tetragonal Y2MnS4 in I4_1/amd, In on the Y site (In(Y)), 1 of 8 replaced by GGA-PBEsol → total spin moment per cell 20 μ_B, maximum atom-resolved spin moment 4.184 μ_B